{"formula": "cubic BiAgFr₂Br₆", "sg": "Fm3̄m", "xc": "HSEsol", "computed direct band gap [eV]": 3.14, "crystallographic density Dx [g/cm3]": 5.83, "formation energy with respect to competing phases [meV per atom]": -7}